At the DFT-r2SCAN level, a Fe_Si center (site 2 of 3) in HP2-silicon(IV) sulfide (P21/c) (1 in 12) shows a total magnetic moment per cell of 4.008 μB and a maximum local spin moment of 3.053 μB. According to DFT-r2SCAN, an Y_W^× center in WYN3 (R3c) (40-atom cell) has a total magnetic moment per cell of 3 μB and a maximum local spin moment of 0.389 μB. At the DFT-r2SCAN level, a Vac_In^× center (site 3 of 8) in a sheet of In4Se3S (32-atom cell) (remark: doubtful: the cells may differ in a second way, such as a distortion that only some of them made, so their differences needn't come from the stated change) shows a total magnetic moment per cell of 0.333 μB and a maximum local spin moment of 0.029 μB. At the DFT-r2SCAN level, a neutral O interstitial in LiMnO2 (Fddd) (32-atom cell) shows a total magnetic moment per cell of 0.000 μB and a maximum local spin moment of 3.368 μB. According to r2SCAN+D3(BJ), a Si_B center (site 1 of 2) in boron disulfide (P21/c) (1 in 16) has a total magnetic moment per cell of 1 μB and a maximum local spin moment of 0.135 μB. According to mTASK, a Vac_As^× center (next to 4 Ga) in Ga3InP2As2 (Pmm2) (32-atom cell) has a total magnetic moment per cell of 1 μB and a maximum local spin moment of 0.176 μB. According to optB88-vdW, a Sb_S center in Zn2HgMgS4 (I-42m) (1 in 16) (remark: doubtful) has a total magnetic moment per cell of 0.321 μB and a maximum local spin moment of 0.150 μB. According to DFT-PBEsol, a Vac_Sc^× center (site 1 of 4) in AlIn2Sc5N8 (C222) (48-atom cell) (remark: doubtful) has a total magnetic moment per cell of 0.189 μB and a maximum local spin moment of 0.026 μB. At the DFT-r2SCAN level, a neutral K vacancy in CsKNa2Te2 (P4mm) (24-atom cell) shows a total magnetic moment per cell of 0.993 μB and a maximum local spin moment of 0.134 μB. At the DFT-PBEsol level, a Ge_P center (4-fold site) in Cd4CsP3 (P4/mmm) (1 in 12) (remark: doubtful) shows a total magnetic moment per cell of 0.407 μB and a maximum local spin moment of 0.078 μB. According to DFT (LDA), a Cs_i^× center in KCsSeF6 (P312) (27-atom cell) has a total magnetic moment per cell of 0.999 μB and a maximum local spin moment of 0.160 μB. At the DD-RSH-CAM level, a Vac_Al^× center (site 3 of 3) in Al3Ga2As4Sb (Imm2) (30-atom cell) (remark: doubtful) shows a total magnetic moment per cell of 0.250 μB and a maximum local spin moment of 0.045 μB. At the TASK level, V substituting for Mo in Na2MoO4 (Fddd) (1 in 4) shows a total magnetic moment per cell of 1 μB and a maximum local spin moment of 0.257 μB. According to DFT-PBEsol, a Rb_i^× center in RhRb3F6 (P-1) (30-atom cell) has a total magnetic moment per cell of 1 μB and a maximum local spin moment of 0.701 μB. At the SOGGA level, a neutral Lu interstitial in Lu2O2Se (P63/mmc) (30-atom cell) (remark: doubtful: the moment doesn't fit the electron count, so bands are partly filled on this k-mesh) shows a total magnetic moment per cell of 0.626 μB and a maximum local spin moment of 0.037 μB. At the r2SCAN+D3(BJ) level, Ga5TiIn3Sb9 (Cc) (far pair) shows a total magnetic moment per cell of 2 μB and a maximum local spin moment of 0.954 μB.